Calculated properties

Within r²SCAN, Y3Pd2Pt [P21/m, monoclinic] is found to have an interband part of Im ε(ω) at a photon energy of 3 eV of 10 and an interband part of Im ε(ω) at a photon energy of 5 eV of 7.0. Sc4AuCBi [Cmcm, orthorhombic] was studied in r²SCAN, where its interband part of Im ε(ω) at a photon energy of 0.5 eV equals 36, its interband part of Im ε(ω) at a photon energy of 0.75 eV equals 30, its interband part of Im ε(ω) at a photon energy of 1 eV equals 20, its interband part of Im ε(ω) at a photon energy of 1.25 eV equals 17, its interband part of Im ε(ω) at a photon energy of 1.5 eV equals 14 and its interband part of Im ε(ω) at a photon energy of 2 eV equals 13. Within r²SCAN, Sc3Pd2Zn4 [C2/m, monoclinic] is found to have an interband part of Im ε(ω) at a photon energy of 0.5 eV of 55, an interband part of Im ε(ω) at a photon energy of 0.75 eV of 36, an interband part of Im ε(ω) at a photon energy of 1 eV of 36, an interband part of Im ε(ω) at a photon energy of 1.25 eV of 29, an interband part of Im ε(ω) at a photon energy of 1.5 eV of 24 and an interband part of Im ε(ω) at a photon energy of 2 eV of 15. Sr2Ag3In4Al [P-4m2] was studied in r²SCAN, where its interband part of Im ε(ω) at a photon energy of 0.5 eV equals 94, its interband part of Im ε(ω) at a photon energy of 0.75 eV equals 40, its interband part of Im ε(ω) at a photon energy of 1 eV equals 20, its interband part of Im ε(ω) at a photon energy of 1.25 eV equals 17, its interband part of Im ε(ω) at a photon energy of 1.5 eV equals 16 and its interband part of Im ε(ω) at a photon energy of 2 eV equals 15. Within r²SCAN, Cu3ZnSi [R-3m] is found to have an interband part of Im ε(ω) at a photon energy of 3 eV of 11 and an interband part of Im ε(ω) at a photon energy of 5 eV of 6.5. Within r²SCAN, PdAu5Ga4 [C2/m, monoclinic] is found to have an interband part of Im ε(ω) at a photon energy of 0.5 eV of 105, an interband part of Im ε(ω) at a photon energy of 0.75 eV of 75, an interband part of Im ε(ω) at a photon energy of 1 eV of 40, an interband part of Im ε(ω) at a photon energy of 1.25 eV of 26, an interband part of Im ε(ω) at a photon energy of 1.5 eV of 22 and an interband part of Im ε(ω) at a photon energy of 2 eV of 14. Within r²SCAN, ZrNiAl [Pnma] is found to have an interband part of Im ε(ω) at a photon energy of 3 eV of 14 and an interband part of Im ε(ω) at a photon energy of 5 eV of 8.7. Within r²SCAN, Ba2Pt2Cu [Immm, orthorhombic] is found to have an interband part of Im ε(ω) at a photon energy of 0.5 eV of 19, an interband part of Im ε(ω) at a photon energy of 0.75 eV of 21, an interband part of Im ε(ω) at a photon energy of 1 eV of 21, an interband part of Im ε(ω) at a photon energy of 1.25 eV of 18, an interband part of Im ε(ω) at a photon energy of 1.5 eV of 16 and an interband part of Im ε(ω) at a photon energy of 2 eV of 11.